Relaxed structures from a DFT study of interstitial K in HfZrO4 (P-1)

They can include metastable forms and reference structures, such as a clean host or a free molecule. Learned potentials proposed many of the starting structures, and made any amorphous part.

A periodic cell (Hf24KO96Zr24, charge -3), relaxed in r2SCAN:
145
Lattice="4.2063 -10.4216 -5.2528 -4.2767 -10.3946 5.2606 -6.9153 -0.0147 -10.4522" pbc="T T T"
Zr -3.583 -10.687 -14.171
O -2.506 -9.118 -12.965
O -4.292 -11.309 -12.22
O -4.228 -6.057 -12.206
Zr -0.917 -10.225 -11.994
Hf -3.142 -12.843 -11.533
Hf -3.118 -7.621 -11.524
O -4.883 -13.884 -11.263
O -4.867 -8.678 -11.305
O -6.711 -16.918 -10.552
O -1.573 -11.717 -10.57
O -6.672 -6.499 -10.568
O -6.667 -1.322 -10.559
O -6.69 -11.703 -10.546
O -2.039 -9.174 -10.365
O -3.918 -17.389 -9.641
O -3.883 -12.217 -9.62
O -3.86 -7.041 -9.633
Hf -5.645 -18.463 -9.354
Hf -5.625 -13.247 -9.367
Hf -0.485 -8.076 -9.408
Hf -5.578 -8.019 -9.375
Hf -5.566 -2.852 -9.333
Zr -2.715 -15.864 -8.933
Zr -2.705 -10.669 -8.93
Zr -7.808 -10.619 -8.914
Zr -7.798 -5.436 -8.907
Zr -2.616 -5.411 -8.918
Zr -7.651 -15.861 -8.774
O -4.464 -14.792 -8.683
O -4.467 -9.604 -8.689
O 0.69 -9.558 -8.664
O -4.469 -4.386 -8.638
O -1.111 -11.813 -7.956
O -6.122 -17.059 -7.858
O -6.257 -11.775 -7.946
O -1.077 -6.793 -7.936
O -6.23 -6.586 -7.941
O -6.202 -1.384 -7.928
O -1.617 -14.275 -7.73
O -6.723 -14.221 -7.708
O -1.66 -9.175 -7.723
O -6.744 -9.054 -7.705
O -6.762 -3.866 -7.703
O -3.384 -16.474 -7.009
O -8.555 -11.294 -6.993
O -3.425 -11.304 -7.012
O 1.713 -11.309 -7.026
O -8.531 -6.083 -6.986
O -3.334 -6.047 -6.979
Zr -0.044 -10.228 -6.753
Zr -5.156 -15.404 -6.723
Zr -5.164 -10.202 -6.749
Zr -5.106 -4.993 -6.737
Hf -2.268 -18.003 -6.308
Hf -7.385 -12.81 -6.284
Hf -2.241 -12.822 -6.312
Hf -2.245 -7.659 -6.316
Hf -7.372 -7.6 -6.286
O -3.976 -19.113 -6.042
O -3.956 -13.854 -6.041
O -9.088 -8.678 -6.007
O -3.994 -8.684 -6.039
O 1.174 -8.723 -6.029
O -3.919 -3.469 -5.999
O -9.067 -13.89 -5.908
O -0.746 -6.58 -5.358
O -5.803 -16.902 -5.312
O -0.694 -16.9 -5.325
O -5.817 -11.688 -5.325
O -0.663 -11.724 -5.337
O -5.8 -6.501 -5.323
O -6.276 -14.325 -5.153
O -1.166 -14.352 -5.115
O -1.164 -9.189 -5.118
O -6.3 -9.148 -5.09
O -1.126 -3.962 -5.142
O -6.258 -3.939 -5.098
O -3.056 -17.36 -4.449
O 2.144 -12.214 -4.41
O -8.133 -12.142 -4.375
O -3.001 -12.14 -4.413
O -3.031 -6.961 -4.412
O -2.978 -1.732 -4.388
O 2.298 -7.201 -4.311
Hf -4.756 -13.174 -4.164
Hf 0.4 -13.259 -4.134
Hf 0.447 -8.115 -4.132
Hf -4.73 -8.026 -4.126
Hf -4.684 -2.835 -4.127
Zr -1.845 -15.875 -3.684
Zr -6.939 -10.635 -3.669
Zr -1.809 -10.646 -3.701
Zr -1.807 -5.458 -3.735
O -3.603 -14.733 -3.489
O 1.55 -9.679 -3.458
O 1.566 -14.769 -3.432
O -8.68 -9.551 -3.398
O -3.529 -9.514 -3.425
O -3.527 -4.344 -3.417
O -0.115 -6.516 -2.792
O -0.208 -16.981 -2.724
O -0.224 -11.79 -2.722
O -5.288 -11.676 -2.71
O -5.296 -6.57 -2.696
O -6.131 -14.024 -2.632
O -0.763 -19.47 -2.491
O -0.758 -14.28 -2.494
O -5.844 -9.034 -2.471
O -0.682 -9.025 -2.491
O -0.702 -3.828 -2.513
O -2.574 -16.593 -1.874
Zr -4.627 -15.4 -1.835
O -7.647 -11.275 -1.752
O -2.477 -11.18 -1.77
O -2.474 -6.074 -1.792
Zr 0.835 -15.406 -1.501
Zr -4.248 -10.159 -1.504
Zr 0.877 -10.218 -1.504
Zr -4.25 -4.993 -1.503
Zr 0.916 -4.93 -1.522
Hf -1.374 -18.053 -1.065
Hf -1.397 -12.79 -1.085
Hf -1.317 -7.576 -1.08
Hf -1.331 -2.403 -1.074
Hf -6.469 -12.779 -1.037
O -3.168 -13.651 -0.876
O -3.054 -8.626 -0.79
O -3.046 -3.48 -0.786
O -4.937 -11.629 -0.061
O -0.268 -19.596 0.115
O -0.322 -14.342 0.118
O -5.376 -9.105 0.149
O -0.258 -9.13 0.115
O -0.232 -3.934 0.117
K -3.064 -15.715 0.23
O -2.117 -12.058 0.807
O -2.075 -6.938 0.824
Hf -3.827 -13.113 1.112
Hf -3.8 -8.005 1.115
Zr -6.06 -10.604 1.565
O -2.645 -9.51 1.831
O -2.52 -14.451 2.029
O -4.466 -11.723 2.537
Zr -3.365 -10.187 3.745

A periodic cell (Hf12KO48Zr12, charge -1, atomic moments summing to 1.6 μB), relaxed in r2SCAN with forces of up to 0.13 eV/Å left:
73
Lattice="-6.0065 5.1987 -5.2178 -6.0416 -5.2094 -5.2139 -3.3502 0.0228 10.493" pbc="T T T"
O -8.342 -0.673 -6.772
Zr -10.238 0.23 -6.683
Hf -7.414 2.821 -6.349
Hf -7.206 -2.375 -6.061
O -9.151 1.845 -6.015
O -10.879 -1.324 -5.311
O -6.382 1.254 -5.184
O -11.407 1.265 -5.059
O -6.213 -3.946 -5.037
O -8.112 3.465 -4.383
O -8.069 -1.789 -4.267
Hf -9.831 -2.872 -4.068
Hf -9.822 2.393 -4.089
Zr -12.063 -0.227 -3.685
Zr -6.898 -0.209 -3.628
O -8.669 0.853 -3.408
O -10.48 -1.35 -2.675
O -5.302 3.822 -2.739
O -5.34 -1.413 -2.629
K -3.07 2.616 -2.573
O -10.978 1.353 -2.461
O -5.856 1.353 -2.505
O -5.865 -3.859 -2.444
O -12.822 -0.872 -1.841
O -2.538 -0.855 -1.818
O -7.626 -0.851 -1.713
O -7.614 4.328 -1.736
Zr -4.292 0.142 -1.477
Zr -14.525 0.237 -1.49
Zr -9.38 0.223 -1.469
Hf -6.447 2.805 -1.066
Hf -6.499 -2.415 -1.021
O -8.178 1.758 -0.794
O -8.232 -3.457 -0.741
O -2.927 1.563 -0.563
O -10.028 -1.282 -0.054
O -4.94 -1.285 -0.041
O -10.477 1.284 0.123
O -5.393 1.273 0.135
O -12.514 -1.577 0.645
O -7.195 3.458 0.824
O -7.244 -1.754 0.876
Hf -8.934 2.416 1.108
Hf -8.992 -2.797 1.158
Zr -11.113 -0.168 1.599
Zr -6.054 -0.226 1.571
Zr -0.893 -0.228 1.574
O -7.814 -4.322 1.822
O -7.801 0.854 1.797
O -12.891 0.855 1.909
O -2.606 0.873 1.92
O -4.44 -1.353 2.541
O -9.577 3.885 2.517
O -9.479 -1.374 2.633
O -10.086 1.439 2.715
O -10.142 -3.826 2.821
O -4.943 1.359 2.757
O -6.735 -0.845 3.506
Zr -8.542 0.209 3.709
Zr -3.364 0.234 3.764
Hf -5.595 -2.398 4.173
Hf -5.598 2.876 4.157
O -7.345 1.782 4.354
O -7.313 -3.457 4.469
O -4.018 -1.261 5.142
O -9.214 3.947 5.106
O -9.032 -1.248 5.293
O -4.548 1.317 5.398
O -6.261 -1.849 6.114
Hf -8.204 2.394 6.124
Hf -8.011 -2.826 6.436
Zr -5.192 -0.226 6.749
O -7.056 0.676 6.878

A periodic cell (Hf12KO48Zr12, charge -3), relaxed in r2SCAN with forces of up to 0.16 eV/Å left:
73
Lattice="-6.0065 5.1987 -5.2178 -6.0416 -5.2094 -5.2139 -3.3502 0.0228 10.493" pbc="T T T"
O -8.488 -0.861 -7.005
Zr -10.195 0.232 -6.718
Hf -7.372 -2.373 -6.258
Hf -7.339 2.847 -6.27
O -9.085 1.849 -6.067
O -10.976 -1.251 -5.397
O -6.319 -3.877 -5.067
O -11.272 1.246 -5.066
O -6.229 1.31 -5.096
O -8.291 -1.699 -4.373
O -8.065 3.539 -4.355
Hf -9.784 2.406 -4.035
Zr -6.923 -0.207 -3.583
Zr -12.061 -0.135 -3.631
O -8.581 0.924 -3.591
O -10.655 -1.461 -2.804
O -5.316 3.909 -2.753
O -5.089 -1.36 -2.687
O -11.188 1.552 -2.578
O -5.695 -3.866 -2.452
O -5.807 1.449 -2.524
Zr -8.727 -2.079 -2.154
O -2.467 -0.804 -1.753
O -7.579 4.515 -1.754
O -12.749 -0.773 -1.654
O -7.217 -0.685 -1.546
Zr -4.302 0.201 -1.548
Zr -14.496 0.255 -1.423
K -9.443 0.373 -1.414
Hf -6.54 2.895 -1.101
Hf -6.231 -2.413 -0.995
O -3.064 1.74 -0.853
O -8.273 2.161 -0.765
O -8.005 -3.477 -0.668
O -9.984 -1.459 -0.05
O -4.765 -1.227 0.008
O -5.518 1.24 0.03
O -10.639 1.443 0.336
O -7.146 -1.811 0.94
O -12.349 -1.696 0.875
Hf -4.008 2.382 0.862
O -7.147 3.498 0.935
Hf -8.912 2.465 1.123
Hf -8.926 -2.783 1.188
Zr -11.122 -0.169 1.537
Zr -6.045 -0.219 1.566
Zr -0.902 -0.129 1.57
O -7.858 -4.387 1.849
O -12.861 0.878 1.828
O -7.827 0.855 1.798
O -2.628 1.075 1.882
O -9.545 -1.319 2.585
O -4.381 -1.288 2.604
O -9.552 3.882 2.587
O -5.085 1.328 2.686
O -10.095 -3.778 2.822
O -10.066 1.382 2.847
O -6.757 -0.827 3.505
Zr -3.404 0.314 3.747
Zr -8.498 0.261 3.784
Hf -5.557 -2.345 4.199
Hf -5.567 2.821 4.181
O -7.35 -3.377 4.464
O -7.298 1.786 4.453
O -9.187 -1.248 5.223
O -4.047 -1.185 5.222
O -9.113 3.997 5.177
O -4.485 1.297 5.408
O -6.367 -1.656 6.089
Hf -8.04 -2.775 6.384
Hf -8.046 2.452 6.363
Zr -5.143 -0.184 6.809
O -6.872 0.932 7.05

A periodic cell (Hf12KO48Zr12, charge +1), relaxed in r2SCAN:
73
Lattice="-6.0065 5.1987 -5.2178 -6.0416 -5.2094 -5.2139 -3.3502 0.0228 10.493" pbc="T T T"
O -8.545 -0.87 -6.986
Zr -10.283 0.227 -6.708
Hf -7.411 -2.399 -6.265
Hf -7.414 2.832 -6.323
O -9.091 1.748 -6.011
O -10.933 -1.268 -5.285
O -6.276 -3.927 -5.062
O -11.397 1.285 -5.081
O -6.231 1.277 -5.121
O -8.127 -1.735 -4.367
O -8.081 3.471 -4.41
Hf -9.846 -2.809 -4.081
Hf -9.835 2.423 -4.117
Zr -12.02 -0.174 -3.656
Zr -6.942 -0.199 -3.685
O -8.672 0.881 -3.426
O -10.435 -1.345 -2.659
O -5.351 -1.328 -2.708
O -5.323 3.864 -2.714
O -5.845 -3.834 -2.465
O -10.954 1.413 -2.506
O -5.855 1.373 -2.473
O -2.574 -0.878 -1.776
O -7.645 -0.842 -1.751
O -7.63 4.346 -1.784
O -12.572 -0.666 -1.594
Zr -9.389 0.22 -1.529
Zr -4.277 0.244 -1.457
Hf -6.488 -2.379 -1.063
Hf -6.456 2.852 -1.06
Hf -11.427 -2.378 -0.882
O -8.201 -3.445 -0.761
O -8.223 1.788 -0.847
O -3.058 1.737 -0.729
O -4.92 -1.266 -0.088
O -9.961 -1.256 -0.007
O -10.58 1.271 0.086
O -5.404 1.314 0.153
O -7.257 3.518 0.805
O -7.187 -1.781 0.856
O -12.337 -1.726 0.898
Hf -9.085 2.388 0.908
Hf -8.896 -2.807 1.182
Zr -6.074 -0.196 1.519
Zr -0.898 -0.216 1.527
Zr -11.176 -0.198 1.606
O -7.863 0.794 1.719
O -2.631 0.889 1.829
O -7.762 -4.333 1.885
O -12.888 0.916 1.863
O -4.462 -1.306 2.502
O -9.708 3.899 2.451
O -9.59 -1.348 2.589
O -10.071 -3.813 2.829
O -10.063 1.387 2.762
O -4.964 1.403 2.791
K -7.782 2.775 3.029
O -6.798 -0.883 3.411
Zr -3.339 0.242 3.72
Zr -8.489 -4.857 3.816
Zr -8.521 0.127 3.784
Hf -5.624 -2.344 4.115
O -7.36 -3.354 4.472
O -7.084 1.491 4.716
O -4.064 -1.269 5.071
O -9.074 3.917 5.082
O -9.175 -1.273 5.187
O -4.403 1.306 5.427
O -6.362 -1.674 6.051
Hf -8.061 -2.765 6.404
Hf -8.027 2.371 6.4
Zr -5.204 -0.168 6.792
O -6.841 0.983 7.234

A periodic cell (Hf12KO48Zr12, charge +1), relaxed in HSE06 with forces of up to 0.21 eV/Å left:
73
Lattice="-6.0065 5.1987 -5.2178 -6.0416 -5.2094 -5.2139 -3.3502 0.0228 10.493" pbc="T T T"
O -8.557 -0.87 -7.072
Zr -10.292 0.168 -6.738
Hf -7.412 -2.393 -6.357
Hf -7.181 2.825 -6.08
O -9.017 1.683 -5.988
O -10.919 -1.28 -5.314
O -6.347 -3.957 -5.164
O -11.377 1.256 -5.104
O -6.203 1.269 -5.026
O -8.103 -1.743 -4.418
O -8.047 3.435 -4.333
Hf -9.818 -2.823 -4.108
Hf -9.815 2.355 -4.119
Zr -12.032 -0.228 -3.682
Zr -6.928 -0.233 -3.675
O -8.627 0.866 -3.382
O -5.313 -1.387 -2.751
O -10.474 -1.356 -2.711
O -5.33 3.804 -2.673
O -5.86 -3.87 -2.513
O -10.937 1.333 -2.463
O -5.792 1.302 -2.459
O -12.789 -0.896 -1.776
O -7.649 -0.885 -1.804
O -7.618 4.321 -1.764
O -2.418 -0.788 -1.694
Zr -14.485 0.218 -1.509
Zr -9.365 0.221 -1.493
Zr -4.192 0.205 -1.481
Hf -6.462 -2.393 -1.094
Hf -6.439 2.783 -1.061
O -8.183 -3.48 -0.8
O -8.196 1.72 -0.761
O -3.081 1.777 -0.81
O -10.033 -1.265 -0.117
O -4.866 -1.295 -0.116
O -5.344 1.264 0.133
O -10.547 1.302 0.238
O -12.294 -1.815 0.841
O -7.205 -1.717 0.764
O -7.179 3.471 0.829
Hf -8.896 -2.802 1.094
Hf -8.858 2.374 1.149
Zr -11.169 -0.327 1.502
Zr -5.993 -0.235 1.504
Zr -0.879 -0.211 1.577
O -13.076 0.685 1.71
O -7.745 -4.327 1.827
O -7.679 0.889 1.831
O -2.605 0.854 1.809
K -11.83 2.452 2.283
O -9.599 -1.355 2.489
O -4.424 -1.354 2.512
O -9.569 3.856 2.554
O -10.055 -3.842 2.732
O -4.904 1.326 2.75
O -9.911 1.327 2.866
O -6.79 -0.953 3.294
Zr -8.413 0.201 3.737
Zr -3.324 0.207 3.724
Hf -5.588 -2.338 4.135
Hf -5.557 2.797 4.126
O -7.323 -3.464 4.428
O -7.259 1.694 4.487
O -9.211 -1.265 5.105
O -4.035 -1.259 5.161
O -9.041 3.972 5.231
O -4.44 1.296 5.35
O -6.523 -1.458 5.826
Hf -8.235 -2.804 6.202
Hf -7.99 2.372 6.42
Zr -5.092 -0.092 6.753
O -6.802 0.914 7.135

A periodic cell (Hf12KO48Zr12, net moment 1 μB), relaxed in HSE06 with forces of up to 0.10 eV/Å left:
73
Lattice="-6.0065 5.1987 -5.2178 -6.0416 -5.2094 -5.2139 -3.3502 0.0228 10.493" pbc="T T T"
O -8.508 -0.83 -6.96
Zr -10.247 0.296 -6.715
Hf -7.374 -2.371 -6.281
Hf -7.395 2.81 -6.29
O -9.045 1.684 -5.861
O -10.937 -1.258 -5.317
O -6.264 -3.94 -5.126
O -11.414 1.281 -5.09
O -6.261 1.267 -5.065
O -8.116 -1.731 -4.377
O -8.138 3.496 -4.384
Hf -9.85 -2.798 -4.11
Hf -9.851 2.393 -4.08
Zr -12.061 -0.224 -3.678
Zr -6.968 -0.188 -3.667
O -8.657 0.903 -3.341
O -5.263 3.914 -2.804
O -10.491 -1.327 -2.695
O -5.382 -1.309 -2.689
O -5.851 -3.835 -2.501
O -10.988 1.349 -2.472
O -5.814 1.379 -2.457
O -12.835 -0.883 -1.8
O -2.542 -0.89 -1.819
O -7.668 -0.846 -1.758
O -7.613 4.346 -1.799
Zr -9.392 0.241 -1.466
Zr -4.241 0.216 -1.477
Hf -6.505 -2.378 -1.064
Hf -6.456 2.841 -1.068
O -8.226 -3.444 -0.807
O -3.058 1.747 -0.803
O -8.183 1.753 -0.774
O -10.016 -1.257 -0.085
O -4.918 -1.264 -0.097
O -10.54 1.301 0.138
O -5.372 1.289 0.139
K -13.3 -0.111 0.432
O -7.228 -1.73 0.841
O -7.213 3.49 0.816
O -12.174 -1.985 0.961
Hf -8.982 -2.767 1.081
Hf -8.936 2.401 1.093
Zr -6.052 -0.192 1.538
Zr -0.944 -0.209 1.501
Zr -10.976 -0.176 1.713
O -7.818 -4.326 1.769
O -7.756 0.893 1.825
O -2.636 0.886 1.805
O -12.741 1.268 2.117
O -4.467 -1.323 2.516
O -9.613 3.909 2.467
O -9.47 -1.384 2.643
O -10.168 -3.821 2.707
O -4.922 1.37 2.739
O -9.992 1.42 2.827
O -6.723 -0.782 3.45
Zr -8.657 -4.939 3.538
Zr -3.354 0.22 3.713
Zr -8.464 0.245 3.765
Hf -5.626 -2.362 4.134
Hf -5.559 2.796 4.174
O -7.404 -3.33 4.352
O -7.3 1.762 4.469
O -4.022 -1.267 5.109
O -9.22 3.934 5.082
O -9.172 -1.21 5.207
O -4.465 1.246 5.315
O -6.373 -1.644 5.994
Hf -8.089 -2.663 6.387
Hf -8.018 2.324 6.389
Zr -5.182 -0.204 6.718
O -6.932 0.794 7.076

A periodic cell (Hf12KO48Zr12, charge -1), relaxed in HSE06:
73
Lattice="-6.0065 5.1987 -5.2178 -6.0416 -5.2094 -5.2139 -3.3502 0.0228 10.493" pbc="T T T"
O -8.498 -0.84 -6.96
Zr -10.244 0.288 -6.715
Hf -7.346 -2.385 -6.285
Hf -7.382 2.797 -6.281
O -9.052 1.686 -5.867
O -10.937 -1.259 -5.313
O -6.28 -3.938 -5.111
O -11.415 1.282 -5.088
O -6.265 1.255 -5.064
O -8.116 -1.727 -4.372
O -8.146 3.488 -4.368
Hf -9.845 -2.797 -4.115
Hf -9.854 2.392 -4.077
Zr -12.07 -0.226 -3.663
Zr -6.963 -0.196 -3.662
O -8.658 0.898 -3.347
O -5.259 3.907 -2.79
O -10.468 -1.325 -2.699
O -5.378 -1.317 -2.684
O -5.846 -3.842 -2.494
O -10.986 1.36 -2.467
O -5.823 1.379 -2.456
O -12.799 -0.878 -1.812
O -2.519 -0.873 -1.787
O -7.663 -0.84 -1.751
O -7.609 4.353 -1.792
Zr -9.397 0.246 -1.469
Zr -4.233 0.221 -1.486
Hf -6.499 -2.38 -1.064
Hf -6.458 2.843 -1.065
O -8.224 -3.433 -0.821
O -3.059 1.749 -0.8
O -8.183 1.754 -0.784
O -4.914 -1.263 -0.096
O -10.015 -1.249 -0.087
O -10.53 1.296 0.144
O -5.373 1.289 0.133
K -13.322 -0.104 0.382
O -7.225 -1.727 0.84
O -7.213 3.481 0.817
O -12.194 -1.979 0.945
Hf -8.998 -2.759 1.079
Hf -8.942 2.393 1.1
Zr -6.048 -0.193 1.537
Zr -0.938 -0.214 1.502
O -7.831 -4.323 1.736
Zr -10.971 -0.19 1.716
O -7.758 0.886 1.821
O -2.636 0.884 1.801
O -12.744 1.23 2.112
O -4.461 -1.317 2.516
O -9.626 3.81 2.494
O -10.298 -3.742 2.646
O -9.429 -1.373 2.646
O -4.924 1.377 2.724
O -9.999 1.386 2.836
Zr -8.727 -4.927 3.48
O -6.702 -0.759 3.455
Zr -3.356 0.228 3.711
Zr -8.465 0.236 3.768
Hf -5.63 -2.349 4.16
Hf -5.566 2.803 4.164
O -7.386 -3.29 4.378
O -7.309 1.772 4.458
O -3.996 -1.255 5.117
O -9.241 3.915 5.122
O -9.166 -1.212 5.215
O -4.461 1.255 5.287
O -6.358 -1.64 6.018
Hf -8.063 -2.665 6.376
Hf -8.014 2.32 6.387
Zr -5.131 -0.187 6.756
O -6.949 0.779 7.072

A periodic cell (Hf12KO48Zr12, charge -2, net moment 1 μB), relaxed in HSE06 with forces of up to 0.17 eV/Å left:
73
Lattice="-6.0065 5.1987 -5.2178 -6.0416 -5.2094 -5.2139 -3.3502 0.0228 10.493" pbc="T T T"
O -8.506 -0.86 -6.963
Zr -10.25 0.276 -6.715
Hf -7.32 -2.396 -6.275
Hf -7.365 2.778 -6.274
O -9.059 1.686 -5.875
O -10.941 -1.262 -5.308
O -6.294 -3.945 -5.107
O -6.268 1.248 -5.061
O -11.416 1.284 -5.085
O -8.121 -1.717 -4.36
O -8.15 3.478 -4.354
Hf -9.843 -2.795 -4.114
Hf -9.857 2.392 -4.075
Zr -12.091 -0.225 -3.652
Zr -6.957 -0.203 -3.653
O -8.659 0.895 -3.353
O -5.261 3.899 -2.778
O -10.462 -1.319 -2.698
O -5.368 -1.324 -2.677
O -5.848 -3.847 -2.487
O -10.987 1.367 -2.46
O -5.831 1.376 -2.454
O -12.807 -0.901 -1.842
O -7.607 4.356 -1.789
O -2.475 -0.851 -1.749
O -7.659 -0.841 -1.749
Zr -9.401 0.25 -1.475
Zr -4.215 0.227 -1.494
Hf -6.491 -2.382 -1.063
Hf -6.461 2.843 -1.065
O -8.211 -3.431 -0.821
O -8.18 1.748 -0.797
O -3.051 1.746 -0.779
O -4.904 -1.262 -0.096
O -10.012 -1.241 -0.093
O -10.526 1.285 0.144
O -5.373 1.289 0.129
K -13.331 -0.08 0.294
O -7.218 -1.719 0.836
O -7.223 3.484 0.805
O -12.222 -1.962 0.923
Hf -9.011 -2.741 1.075
Hf -8.96 2.39 1.098
Zr -6.047 -0.19 1.535
Zr -0.93 -0.218 1.504
O -7.832 -4.306 1.738
Zr -10.978 -0.218 1.728
O -7.769 0.883 1.813
O -2.634 0.885 1.804
O -12.762 1.169 2.097
O -4.462 -1.311 2.514
O -10.392 -3.631 2.611
O -9.384 -1.351 2.642
O -9.553 3.702 2.56
O -4.928 1.384 2.711
O -10.026 1.342 2.838
Zr -8.839 -4.943 3.409
O -6.686 -0.731 3.46
Zr -3.358 0.235 3.716
Zr -8.471 0.235 3.768
Hf -5.642 -2.331 4.18
Hf -5.574 2.804 4.157
O -7.407 -3.234 4.361
O -7.313 1.771 4.455
O -3.964 -1.249 5.112
O -9.163 -1.206 5.226
O -9.252 3.904 5.151
O -4.452 1.276 5.261
O -6.333 -1.677 6.046
Hf -8.034 -2.661 6.366
Hf -8.007 2.318 6.388
Zr -5.051 -0.159 6.811
O -6.953 0.781 7.085

A periodic cell (Hf12KO48Zr12, charge -3), relaxed in HSE06 with forces of up to 0.11 eV/Å left:
73
Lattice="-6.0065 5.1987 -5.2178 -6.0416 -5.2094 -5.2139 -3.3502 0.0228 10.493" pbc="T T T"
O -8.534 -0.911 -7.006
Zr -10.25 0.243 -6.741
Hf -7.339 -2.45 -6.293
Hf -7.373 2.8 -6.307
O -9.041 1.663 -5.936
O -10.932 -1.3 -5.328
O -6.289 -3.954 -5.129
O -6.295 1.209 -5.098
O -11.362 1.259 -5.136
O -8.13 -1.745 -4.391
O -8.204 3.493 -4.404
Hf -9.848 -2.841 -4.131
Hf -9.851 2.366 -4.109
Zr -12.029 -0.267 -3.671
Zr -6.964 -0.24 -3.685
O -8.652 0.872 -3.377
O -5.285 3.87 -2.755
O -10.394 -1.359 -2.69
O -5.394 -1.367 -2.704
O -5.837 -3.88 -2.507
O -5.882 1.356 -2.479
O -10.929 1.338 -2.441
O -12.789 -0.987 -1.916
O -7.674 -0.889 -1.781
O -2.546 -0.896 -1.788
O -7.642 4.301 -1.836
Zr -9.397 0.208 -1.47
Zr -4.242 0.195 -1.527
Hf -6.518 -2.417 -1.058
Hf -6.478 2.825 -1.079
O -8.229 -3.507 -0.829
O -8.19 1.71 -0.79
O -3.08 1.7 -0.775
O -10.08 -1.26 -0.065
O -4.92 -1.291 -0.129
K -13.408 -0.095 0.116
O -5.404 1.261 0.105
O -10.53 1.239 0.17
O -7.248 -1.687 0.785
O -7.249 3.497 0.763
O -12.291 -1.9 0.927
Hf -9.015 -2.899 1.126
Hf -8.973 2.387 1.091
Zr -6.077 -0.221 1.5
Zr -0.93 -0.241 1.48
O -7.48 -4.152 1.675
Zr -11.02 -0.303 1.684
O -7.77 0.909 1.821
O -2.633 0.863 1.795
O -12.768 1.04 2.011
O -4.495 -1.342 2.477
O -9.591 3.754 2.527
O -10.625 -3.588 2.57
O -9.468 -1.274 2.594
O -4.937 1.368 2.672
O -10.062 1.316 2.789
Zr -8.755 -4.795 3.138
O -6.705 -0.743 3.453
Zr -3.383 0.206 3.702
Zr -8.474 0.242 3.765
Hf -5.557 2.781 4.142
Hf -5.639 -2.345 4.152
O -7.408 -3.209 4.343
O -7.343 1.781 4.447
O -3.986 -1.299 5.072
O -9.149 -1.231 5.202
O -4.573 1.244 5.198
O -9.287 3.809 5.233
O -6.309 -1.731 6.049
Hf -8.037 -2.689 6.338
Hf -8.069 2.319 6.375
Zr -5.072 -0.137 6.784
O -7.028 0.747 7.032

A periodic cell (Hf12KO48Zr12, net moment 1 μB), relaxed in HSE06:
73
Lattice="-6.0065 5.1987 -5.2178 -6.0416 -5.2094 -5.2139 -3.3502 0.0228 10.493" pbc="T T T"
O -8.553 -0.87 -7.06
Zr -10.282 0.174 -6.74
Hf -7.403 -2.396 -6.359
Hf -7.176 2.815 -6.075
O -9.016 1.683 -5.973
O -10.921 -1.275 -5.306
O -6.356 -3.96 -5.17
O -11.376 1.257 -5.101
O -6.197 1.26 -5.026
O -8.102 -1.747 -4.403
O -8.035 3.42 -4.309
Hf -9.818 -2.823 -4.109
Hf -9.812 2.357 -4.112
Zr -12.038 -0.23 -3.674
Zr -6.92 -0.239 -3.667
O -8.631 0.856 -3.382
O -10.466 -1.359 -2.706
O -5.314 -1.395 -2.749
O -5.32 3.804 -2.659
O -5.853 -3.877 -2.505
O -10.937 1.336 -2.469
O -5.816 1.309 -2.454
O -12.77 -0.88 -1.763
O -7.644 -0.879 -1.792
O -7.609 4.333 -1.754
O -2.415 -0.782 -1.643
Zr -14.515 0.198 -1.524
Zr -9.367 0.227 -1.49
Zr -4.187 0.203 -1.482
Hf -6.457 -2.397 -1.095
Hf -6.446 2.786 -1.058
O -8.168 -3.475 -0.813
O -8.198 1.725 -0.767
O -3.085 1.789 -0.81
O -10.029 -1.257 -0.112
O -4.867 -1.296 -0.11
O -5.344 1.265 0.127
O -10.55 1.302 0.228
O -7.2 -1.727 0.771
O -7.177 3.459 0.839
O -12.278 -1.831 0.859
Hf -8.902 -2.806 1.086
Hf -8.885 2.387 1.147
Zr -11.167 -0.308 1.515
Zr -6 -0.23 1.499
Zr -0.872 -0.206 1.581
O -13.07 0.685 1.706
O -7.761 -4.352 1.799
O -2.61 0.85 1.801
O -7.696 0.888 1.818
K -11.835 2.49 2.301
O -4.43 -1.35 2.509
O -9.59 -1.347 2.485
O -9.522 3.803 2.619
O -10.038 -3.8 2.731
O -4.918 1.331 2.733
O -9.937 1.292 2.858
O -6.787 -0.937 3.289
Zr -8.419 0.201 3.732
Zr -3.337 0.208 3.727
Hf -5.602 -2.336 4.141
Hf -5.553 2.793 4.132
O -7.336 -3.47 4.389
O -7.268 1.709 4.479
O -9.224 -1.261 5.099
O -4.005 -1.278 5.139
O -4.41 1.306 5.302
O -9.041 3.975 5.257
O -6.56 -1.495 5.792
Hf -8.199 -2.805 6.178
Hf -7.988 2.372 6.429
Zr -5.092 -0.096 6.768
O -6.845 0.895 7.141
